{"compound": "Cu(P(CH3)3)Cp adsorbed on Al-terminated θ-CuAl2(001) precovered with 21.9 Cu per nm²", "system": "1.83 nm² cell", "method": "rev-vdW-DF2", "remark": "the layer has a lower arrangement that the search missed; the layer is metastable", "shortest bond from adsorbate Cu to surface Cu [Å]": 2.42, "shortest bond from adsorbate C to surface Cu [Å]": 2.16, "Cu-P bond length within the adsorbate [Å]": 2.27, "longest C-P bond length within the adsorbate [Å]": 1.84, "longest C-C bond length within the adsorbate [Å]": 1.44, "Cu-C bond length within the adsorbate [Å]": 2.32}